formula & space group & method & density [g/cc] & avg. NN distance r$_{NN}$ [Å] & lattice parameter a [Å] & b-axis length [Å] & cell length c [Å] & conventional-cell β [°] \\
\hline
TeSe$_{3}$O$_{8}$ & Pm & r2SCAN+D3(BJ) & 4.732 & 1.714 & 4.510 & 5.135 & 7.463 & 90.55 \\